First-principles data

r2SCAN+rVV10 gives a 3-atom Ir cluster on Ta(110) (unreacted with the surface) (remark: this method missed its lab check) an energy of the heaped or upright form less the flat-lying form of 3.95 eV.
HISS gives substitutional N at the O site in amorphous Ga2O3 (at the position of a host O atom formerly bound to Ga (1.86 Å), Ga (1.89 Å) and Ga (1.96 Å)) (remark: a learned potential made the glass; not checked against measurements, and a related check on crystals missed; a single hole may be bound too weakly; one site in one model) a (0/+) donor level below the conduction band of 2.44 eV, a (-/0) acceptor level below the conduction band of 2.05 eV, a (0/+) donor level above the valence band of 2.21 eV and a (-/0) acceptor level above the valence band of 2.59 eV.
HSE06 (relaxed in HSE06) predicts that H interstitial in amorphous In2O3 (realization no. 2 of the 180-atom cell) (remark: a learned potential made the glass; the activation energy is too high, to judge by measurements) has a percolation barrier for migration, referenced to the deepest site, charge +1 of 1.35 eV.
DFT (r2SCAN) gives Ir at an interstitial site (Ir_i) in β-Si3N4 (space group P63/m) (net magnetization 0 μB (q = -1), 1 μB (q = -2)) (remark: one charge is never the lowest (negative U); such energies were too low in their lab check) an optical ionization energy (vertical) for electron detrapping from charge -2 of 2.36 eV and a vertical emission energy for radiative hole capture at charge state -2 of 2.63 eV.
harmonic transition-state theory on optB88-vdW//rev-vdW-DF2 predicts that the reaction RuH2(PF3)4* + H* → RuH(PF3)4* + H2* on Ru(0001) (remark: the same calculation in rev-vdW-DF2 missed its lab check on barriers; a bond is so stretched that an adsorbate may be little more than its pieces; only an estimate, as no saddle converged) has a lg(k_rev/s⁻¹) at 300 °C, site-normalised, unit coverages of 4.5.
ωB97M-V/C-PCM//B3LYP-D4 gives aqueous-phase Si–H scission of Si(OH)2F-H by the HF2⁻ ion (plus 3 explicit H2O, etchant conc. 1 M, proceeding associatively) (remark: this method missed its lab check; the change with temperature is unreliable) a log10 of the reaction rate per bond in 1/s from the Eyring equation at 80 °C with 1 M etchant of 3.1.
r2SCAN+rVV10 predicts that a shorted capacitor of tetragonal (P4mm) BaTiO3 (001) between Ru-ended RuAl(001) electrodes (16 cation planes thick, ending in TiO2 below and BaO above, CsCl-type RuAl strained to fit the film, abrupt single-domain model, polarized away from the top interface, planes counted from the interface that the polarization points away from) (remark: not checked against measurements; the electrode is strained by up to 5.9%) has a layer-resolved out-of-plane cation–anion polar shift (cation layer 13) of 0.11 Å, a layer-resolved out-of-plane cation–anion polar shift (cation layer 14) of 0.13 Å, a layer-resolved out-of-plane cation–anion polar shift (cation layer 15) of 0.11 Å and a layer-resolved out-of-plane cation–anion polar shift (cation layer 16) of 0.14 Å.
DFT (r2SCAN) predicts that a Zn atom (bonded to 5 O; to 4 O without the defect; 3.63 Å from the defect) at interstitial H (charge -1; as H on metal; nearest metals Zn at 1.7 Å, In at 1.9 Å, Ga at 3.1 Å, Ga at 3.4 Å and Zn at 3.4 Å) in reduced-density amorphous InGaZnO4 (ρ = 5.53 g cm⁻³) (remark: not checked against measurements; a learned potential made the glass; usually not the lowest form at this charge; without the cell's charged background, about 0.2 eV higher per unit of positive charge; with the core hole its sign may differ) has a ΔEB(Zn 1s, initial state) with respect to the pristine-film Zn average of -0.03 eV and an initial-state Zn 1s core-level binding energy shift relative to the same atom in the defect-free structure of -0.11 eV.
hybrid DFT (HSE06) gives Sn replacing In, plus added H, near the interface of an amorphous HfO2 layer on amorphous In2O3 (in the amorphous In2O3, 3.0 Å away from interface 1) (remark: one site in one model; includes a wider rearrangement of the stack; not checked against measurements) an energy required to remove the H atom to a free neutral atom at fixed defect charge +3 of 3.47 eV, an energy required to remove the H atom to a free neutral atom at fixed defect charge +2 of 5.28 eV, a H binding energy with EF at the valence band edge of a-In2O3 (free-atom reference, positive = bound) of 5.54 eV and an E_bind of H (isolated-atom reference, positive = stable against loss of the atom), EF at mid-gap of amorphous In2O3 of 4.53 eV.
DFT (r2SCAN) predicts that hexagonal Ga1 N1 (space group P63mc) (WZ, (10-11)[-12-10] shear loading, other σij = 0) (remark: this method missed its lab check) has a theoretical strength in shear τth (first local maximum of the Cauchy stress) of 24.1 GPa and an ideal-strength-to-shear-modulus ratio of 0.221.
optB88-vdW//r2SCAN+rVV10 predicts that the reaction [CH2O]* + Mo(cht)(CO)3 → [CH2O]Mo(cht)(CO)2* + CO (Mo(cht)(CO)3 = tricarbonyl(cycloheptatriene)molybdenum) at a full inhibitor layer of trimethoxy(propyl)silane (bound by Si(nPr)(OMe)3 → SiC5H13O2* + CH2O* + ½ H2; 2.0 per nm²) on pristine W(110) (A = 1.48 nm² per cell) (remark: not checked against measurements; the separated products may be too high) has a reaction energy from the separated reactants to the separated products of 1.10 eV.
r2SCAN+rVV10 gives the reaction SiH3(NSi2H6) → SiH3* + NSi2H6* on pristine Cu(111) (A = 0.88 nm² per cell) (remark: this method missed its lab check on barriers) an ETS − EIS, with the adsorbed state as initial state (IS) of 0.82 eV and a transition-state energy referenced to the reactants at infinite separation of -0.50 eV.